Simulation summary

(100) ordered Ga₀.₂Al₀.₈N surface (I-4, tetragonal), d_slab = 3.5 Å
functional: PBEsol
theoretical band-gap energy: 0.56 eV

Al₂ScSi₂ (P-3m1, trigonal)
functional: LDA
ΔEf: -0.34 eV per atom

Ca₃Ge₂In₄ (P31m, trigonal), aluminum substitutional on indium (Al_In) (12-fold site), 1/12 substitution
functional: vdW-DF3-opt2
density of electronic states g(E) within roughly 0.4 eV on either side of the Fermi level: 0.377 states/eV per atom

BrCs₂I₃Pb (Immm, orthorhombic)
functional: HSE06
cell length a: 5.957 angstrom
b: 6.297 angstrom
c lattice constant: 19.54 angstrom
ρ_calc: 4.230 g/cc
average nearest-neighbor distance: 3.319 angstrom
separation of the closest pair of atoms: 2.979 angstrom

F₈Mn₃Zn (C222, orthorhombic), neutral fluorine vacancy (V_F) (site 2 of 3), periodic cell with 36 atoms
functional: HLE17
remark: not the ground state
total magnetic moment per cell: 43.99 μB
highest spin moment of any atom: 4.728 μB

Ag5Pb2O6 (P-31m), In substituting for Pb, 1 in 4
functional: BLYP
density of electronic states g(E) within roughly 0.4 eV on either side of the Fermi level: 0.071 states/eV per atom

ZrRh3Zn2 (P-3m1)
functional: r2SCAN
density of electronic states g(E) within roughly 0.4 eV on either side of the Fermi level: 0.352 states/eV per atom

Sc2FePt (Fm-3m), Ni substituting for Fe, 1 in 8
functional: HSE06
density of electronic states g(E) within roughly 0.4 eV on either side of the Fermi level: 0.404 states/eV per atom
spin polarization near the Fermi level: -7.72 %

(110) Au₂GaY₃ surface (P4/mmm, tetragonal), d_slab = 10.0 Å
functional: PBEsol
density of electronic states g(E) within roughly 0.2 eV on either side of the Fermi level: 0.726 states/eV per atom

Be₄GeLi₈Sn₃ (P-43m, cubic)
functional: LDA
ΔEf: -0.23 eV per atom

(110) Al₂Ir₂NiRu₃ surface (P4/mmm, tetragonal), d_slab = 3.9 Å
functional: PBEsol
density of electronic states g(E) within roughly 0.2 eV on either side of the Fermi level: 1.603 states/eV per atom

(10-10) Al₃Hf₂Ti surface (P6₃/mmc, hexagonal), d_slab = 4.6 Å
functional: HSE06
workfunction: 3.88 eV

(010) InNi₂Te surface (Pbcm, orthorhombic), d_slab = 10.2 Å
functional: r2SCAN
surface energy γ: 0.84 J m-2

(010) Ga₂PdY₂ surface (C2/m, monoclinic), d_slab = 8.6 Å
functional: BEEF-vdW
workfunction: 3.71 eV

InTa₃ (Pm-3n, cubic), neutral tantalum-on-indium antisite (Ta_In), periodic cell with 32 atoms
functional: rev-vdW-DF2
density of electronic states g(E) within roughly 0.4 eV on either side of the Fermi level: 1.095 states/eV per atom

CsS₂Sc (R3m, rhombohedral)
functional: PET-OMat-S (machine-learned potential)
bulk modulus B0: 45 GPa

TaMo3Se6Te2 (Cm), neutral Se vacancy (site 3 of 6), 24-atom cell
functional: r2SCAN+rVV10
average outward relaxation of the first-neighbor shell around the defect: -0.154 angstrom
largest displacement of a host atom: 0.208 angstrom

(001) In₆Sc₅Ti surface (Immm, orthorhombic), d_slab = 13.3 Å
functional: PBEsol
surface energy γ: 1.07 J m-2

LaLu₃N₆Y₂ (C2/m, monoclinic)
functional: PET-MAD-S 1.6 (machine-learned potential)
volume: 14.5 Å³ per atom

Au₅Ga₂Pb₂ (C2/m, monoclinic)
functional: PET-MAD-S 1.6 (machine-learned potential)
volume: 21.5 Å³ per atom

AuGaSc (P6₃/mmc, hexagonal), neutral gallium vacancy (V_Ga), 36-atom cell, chemical potentials of the pure elements
functional: r2SCAN+D3(BJ)-ATM
remark: doubtful
formation energy E_f: 1.77 eV

ordered Hf₀.₂₅Zr₀.₇₅C (R-3m, rhombohedral), phosphorus substitutional on carbon (P_C) (next to 6 Zr), 1/16 substitution
functional: r2SCAN+SOC
density of electronic states g(E) within roughly 0.4 eV on either side of the Fermi level: 0.146 states/eV per atom

AsGaIn₃P₃ (Amm2, orthorhombic), neutral gallium-on-arsenic antisite (Ga_As), 32-atom cell, chemical potentials of the pure elements
functional: HSE06
remark: doubtful: it includes the strain energy of another functional's geometry
formation energy E_f: 2.55 eV

HfIr₈ (I4/mmm, tetragonal)
functional: r2SCAN
cell length a: 8.263 angstrom
c lattice constant: 3.890 angstrom
ρ_calc: 21.46 g/cc
average nearest-neighbor distance: 2.730 angstrom
separation of the closest pair of atoms: 2.716 angstrom